First-principles data

Task: estimate the r2SCAN result for yttrium oxyfluoride (P21/c).
Answer: average nearest-neighbor distance at the 7-coordinate Y site 2.295 angstrom